First-principles data

Q: What does HSE06-D3(BJ)//r2SCAN+rVV10 give for the reaction SiH2Cl2 → SiH2Cl* + Cl* (dissociative adsorption) on clean Si(100) p(2×2) with buckled dimers (periodic cell with a 1.18 nm² cross section) (remark: not checked against measurements)?
A: The adsorption energy before reaction (negative if bound) is -0.59 eV, the reaction energy (from the separated reactants to the product) is -2.50 eV and the reaction energy (from the separated reactants to the product, at the best site found) is -2.55 eV.

Task: estimate the RPBE on r2SCAN geometries result for Re migration by the interstitial mechanism in TaN (P-62m) (remark: not checked against measurements).
Answer: migration barrier (along [001]) 2.31 eV and migration barrier (in all three dimensions) 2.88 eV

Task: estimate the r2SCAN meta-GGA result for an In atom (with a share of the trapped electrons; neighbours O at 2.15, 2.23, 2.23 and 2.38 Å; nearest metal Ga at 2.70 Å; 1.59 Å from the defect) at an O vacancy with one H 2.5 Å away (charge -1; as H on metal; the missing O was bonded to 2 In, 1 Ga and 1 Zn; the metals nearest to the vacant site are In at 1.6 Å, Ga at 1.7 Å, Zn at 2.3 Å, In at 2.6 Å and In at 3.5 Å) in amorphous In-Ga-Zn oxide (In:Ga:Zn = 2:3:1) (remark: such values missed their lab check, which had only other elements; a learned potential made the glass; metals trap two of the electrons, and in HSE06 such forms are almost never as stable as charge +1).
Answer: quadrupole coupling C_Q of ¹¹⁵In -237 MHz and field-gradient asymmetry η 0.67

Task: estimate the r2SCAN meta-GGA result for Nb-doped MgZnO₂ (Pmc2₁) with 3.12% of the Mg sites replaced by Nb (6.6×10²⁰ cm⁻³) (ordered alloy, periodically repeated neutral dopants, lattice constants fixed at the undoped r2SCAN values, no SOC) (remark: not checked against measurements).
Answer: dopant scattering potential for electrons (rms matrix element times cell volume, between states 0.56 Å⁻¹ apart and 0.78 eV from the band edge) 65 eV Å³

Q: What does r2SCAN with HSE06 band edges + a hydrogenic model with r2SCAN's band mass give for a potassium interstitial in zinc-blende ZnSe (remark: a lower state may be missing; the host's gap may be too narrow)?
A: The transition level above valence band (+1/0) is 2.40 eV and the transition level below conduction band (+1/0) is 0.02 eV.

Q: What does RPBE//rev-vdW-DF2 give for CHOH on Mo(321) with 3.0 preadsorbed (CH₃)₃CN per nm² (simulation cell of 1.67 nm² in the surface plane) (remark: the same calculation in rev-vdW-DF2 missed its lab check on clean surfaces; the layer rearranges into a lower form than its reference; the search may have missed a lower arrangement of the layer; the clean surface's cell may differ in width)?
A: The change in adsorption energy from the clean surface (positive if weaker) is 0.49 eV.

Q: What does r2SCAN meta-GGA give for P on Si's site next to a vacancy of Si in ZrSiO4 (I41/amd) (charge 0, Cs symmetry, atom: the defect's P, with 4 O as neighbours)?
A: The on-site force constant (stiffest axis, with all other atoms held) is 71.8 eV/Å², the on-site force constant (middle axis, with all other atoms held) is 60.2 eV/Å² and the on-site force constant (softest axis, with all other atoms held) is 52.9 eV/Å².

Task: estimate the LC-ωPBE-D3(BJ)/SMD//B3LYP-D4 result for the conversion of HOCl and GeH₂(SiH₃)₂ to HCl and GeH(OH)(SiH₃)₂ in an aqueous medium (un-ionized molecules at 1 M in pure water, without explicit solvation) (remark: checked against only a few measurements).
Answer: Gibbs energy of reaction at 25 °C -265.5 kJ/mol

Task: estimate the collision-limit rate theory on PW6B95-D3(BJ)//ωB97X-D3(BJ) result for the gas-phase formation of HfH₄ and HCl from HfH₃Cl and H₂ by protonolysis (remark: the same calculation in ωB97M-V missed its lab check on rates; no saddle was found, and the real rate may be far lower).
Answer: log10 of an upper bound on the rate constant in cm³ molecule⁻¹ s⁻¹ (100 °C, high-pressure limit) -39.1, log10 of an upper bound on the rate constant in cm³ molecule⁻¹ s⁻¹ (200 °C, high-pressure limit) -32.7, log10 of an upper bound on the rate constant in cm³ molecule⁻¹ s⁻¹ (300 °C, high-pressure limit) -28.6 and log10 of an upper bound on the rate constant in cm³ molecule⁻¹ s⁻¹ (400 °C, high-pressure limit) -25.6

Q: What does RPBE//rev-vdW-DF2 give for RuF₅* dissociation to RuF₄* + F* on the Ru/Si termination of CsCl-type RuSi(110), F-precovered at 10.3 nm⁻² (simulation cell of 0.97 nm² in the surface plane) (remark: the layer has a lower arrangement that the search missed; the surface itself rearranges; counts from the reactant's rearranged layer; the top may be too high, as its layer is in a higher form than the reactant's; the search may have missed a lower arrangement of the layer; may include a further rebuilding of the surface; the layer is metastable; no saddle was found on the path)?
A: The energy of the proposed path's top less that on the clean surface, both relative to the gas is 0.51 eV.

Q: What does rev-vdW-DF2 give for the O in-diffusion saddle point for the Al termination of Al₃Ti(110) (θ_O = 5.7 nm⁻² (4 atoms/cell), least-bound adatom between its lowest on-surface minimum and its lowest subsurface minimum at depth ≤ 2.15 Å, rest of the adlayer still adsorbed) (remark: the highest saddle may be that of a move along the surface; the saddle leads to a state with another adatom moved)?
A: The largest displacement of a host atom (in the cell, from all its O atoms together) is 0.60 Å.

Task: estimate the DD-r2SCAN result for a nitrogen vacancy complexed with hafnium incorporated on the aluminum sublattice in 2H-AlN (minimum-energy configuration at every charge state) (remark: not checked against measurements).
Answer: relaxation volume (charge +1, Fermi level at the valence band top) 5.4 Å³, relaxation volume (charge +1, Fermi level at the conduction band bottom) 12.5 Å³, slope of the formation energy with tensile biaxial strain in the (001) plane (charge +1, Fermi level at the valence band top) -92 meV/%, slope of the formation energy with tensile strain under uniaxial stress along [100] (charge +1, Fermi level at the valence band top, minimum over orientations) -77 meV/% and slope of the formation energy with tensile strain under uniaxial stress along [100] (charge +1, Fermi level at the valence band top, maximum over orientations) -10 meV/%

Q: What does r2SCAN+rVV10 with PBEsol's Born charges and ε∞ give for TiO₂ in the rutile structure with Ti partially replaced by In and V (1 and 1, respectively, in 16 formula units) (lowest-energy ordering found, stress-free Cm structure, ideal rutile setting with a ≤ b, clamped single-domain response at 0 K) (remark: this method missed its lab check; the cell is polar, so this may be a frozen ferroelectric's response; undoped rutile TiO2 comes out much too soft)?
A: The mean static permittivity is 183, the static permittivity along a is 150, the static permittivity along b is 150 and the static permittivity along c is 248.

Q: What does r2SCAN+rVV10 give for a Cl atom (bonded to 2 Hf of the surface) of reacted SOCl2 (split into ClOS (on Hf and O) and Cl (on Hf)) on clean (1̄11)-oriented monoclinic HfO₂ surface (surface coverage 0.76 nm⁻²) (remark: other products may be lower)?
A: The shortest bond length Cl-Hf (to the surface) is 2.63 Å, the longest bond length Cl-Hf (to the surface) is 3.05 Å and the height above the adsorbate-free surface's top heavy atom is 1.0 Å.

Q: What does LAK ΔSCF on r2SCAN geometries give for an O atom (neighbours Ga at 1.95 Å (which has 4 O), Ga at 2.02 Å (5 O), Zn at 2.03 Å (4 O), Ga at 2.09 Å (5 O); 2.08 Å from the defect) at an O vacancy holding one H (charge -1; as H on metal; the missing O was bonded to 1 In, 1 Ga and 2 Zn; nearest metals Zn at 1.9 Å, Zn at 2.0 Å, Ga at 2.2 Å, In at 2.2 Å and Ga at 3.4 Å) in amorphous multicomponent oxide with In, Ga and Zn cations in a mole ratio of 1:4:1 (remark: not checked against measurements; a learned potential made the glass; metals trap two of the electrons, and in HSE06 such forms are almost never as stable as charge +1; includes a lasting rearrangement of the glass; without the cell's charged background, about 0.2 eV higher per unit of positive charge)?
A: The core-level O 1s binding-energy shift (relative to its element's mean in the defect-free film) is 0.93 eV.

Task: estimate the HSE06 hybrid DFT result for germanium incorporated on the gallium sublattice complexed with calcium incorporated on the gallium sublattice in β-Ga₂O₃ (charge +1, spin 1/2, on the Ga site with 4 O at a mean 1.84 Å and the Ga site with 6 O at a mean 2.00 Å, about C1 symmetry, nucleus: O with 3 Ga at 1.85 to 1.96 Å, 2.74 Å from the atom with the most spin).
Answer: net p spin on the atom (in its PAW sphere) 0.038 electrons

Task: estimate the ωB97M-V/C-PCM//B3LYP-D4 result for Hf–N bond scission by HF(aq) in the Hf(OH)₃-NH₂ cluster model of an oxidized Hf nitride surface (extra explicit waters: 3, etchant: 1 M, path: new group binds to the metal first) (remark: this method missed its lab check; includes the metal's uptake of water; the metal may hold too few waters).
Answer: Gibbs energy of the reactant complex relative to the separated reactants (25 °C) -140.8 kJ/mol, Gibbs energy of the first transition state relative to the separated reactants (Hf-F forms, 25 °C) -98.6 kJ/mol, Gibbs energy of the intermediate relative to the separated reactants (with the bond whole and a new group other than water on the metal, 25 °C) -189.8 kJ/mol, Gibbs energy of the second transition state relative to the separated reactants (Hf-N breaks, 25 °C) -133.4 kJ/mol and Gibbs energy of the product complex relative to the separated reactants (25 °C) -178.2 kJ/mol

Q: What does DD-r2SCAN give for Ge on Al's site next to a vacancy of O in α-Al2O3 (R-3c) (net spin 0 μB at charge -1 and 1 μB at charge -2) (remark: a lower electronic state was found; such values missed their lab check)?
A: The relaxation energy (charge -1, from the geometry of charge -2) is 1.44 eV and the relaxation energy (charge -2, from the geometry of charge -1) is 2.41 eV.

Task: estimate the HSE06 on r2SCAN geometries result for an In atom (bonded to 5 O; 2.47 Å from the defect) at an O vacancy (charge +2; the missing O was bonded to 2 In, 1 Ga and 1 Zn; nearest metals Ga at 1.6 Å, Zn at 1.9 Å, In at 2.5 Å, In at 2.7 Å and In at 3.3 Å) in amorphous multicomponent oxide with In, Ga and Zn cations in a mole ratio of 2:1:2 (remark: such values missed their lab check, which had only other elements; a learned potential made the glass; includes a lasting rearrangement of the glass).
Answer: quadrupole coupling C_Q of ¹¹⁵In 144 MHz

Task: estimate the r2SCAN meta-GGA result for a Zn atom (bonded to 4 O; 2.57 Å from the defect) at an O vacancy holding two H (charge +2; as one H on metal and a hydroxyl; the missing O was bonded to 2 Ga and 1 Zn; nearest metals Ga at 1.7 Å, Zn at 2.0 Å, Ga at 2.9 Å, Zn at 3.0 Å and Ga at 3.3 Å) in amorphous Ga-Zn-O with Ga:Zn = 1:5 (remark: such values missed their lab check; a learned potential made the glass).
Answer: quadrupole coupling C_Q of ⁶⁷Zn 27.5 MHz and field-gradient asymmetry η 0.27

Q: What does rev-vdW-DF2 on r2SCAN+rVV10 geometries give for one Ar atom in non-crystalline TiSi₂O₆ (at one cell's bottleneck, in a ring of 3 Ti, 3 Si and 6 O atoms, centred 2.11 Å from the nearest atom of the undisturbed glass, closest contact Ar to O 2.64 Å) (remark: not checked against measurements; a learned potential made the glass)?
A: The barrier to permeation (highest point of the easiest path through the glass, relative to the free gas) is 1.63 eV and the barrier to diffusion (highest point of the easiest path through the glass, relative to the lowest site) is 1.87 eV.

Task: estimate the HISS result for a magnesium vacancy in rock-salt MgO (net spin moment: 2 μB for charge 0, 1 μB for charge -1) (remark: such values missed their lab check).
Answer: vertical emission energy if radiative (electron capture at charge 0) 4.85 eV and vertical photoionization energy (hole release from charge 0) 2.96 eV

Task: estimate the optB88-vdW//rev-vdW-DF2 result for the reaction TiCpCl3* + SiCl3* → TiCpCl2* + SiCl4* on Si/Ti-terminated C54-TiSi2(131) (axes a < b < c) (remark: this method puts whole depositions too far uphill).
Answer: reaction energy (each species adsorbed separately) 0.98 eV

Task: estimate the ωB97M-V//ωB97X-D3(BJ) result for the gas-phase dissociation SbMe2(tBu)⁺ → SbMe(tBu)⁺ + CH3 (remark: not checked against measurements).
Answer: dissociation energy at 0 K 2.15 eV